| Crystal | Symmetry | Case | Theory | Arsenic-75 quadrupolar coupling constant C_Q [MHz] | ∫(ρ↑ − ρ↓) dV over the atom's Voronoi cell [electrons] |
|---|---|---|---|---|---|
| zincblende gallium arsenide | F4̄3m | Cᵢ, charge +1, spin 1/2, about C2v symmetry, nucleus: As with 4 Ga at 2.36 to 2.48 Å, 3.53 Å from the atom with the most spin, mean of 2 alike | PBEsol on HSE06 geometries | 36.3 | 0.026 |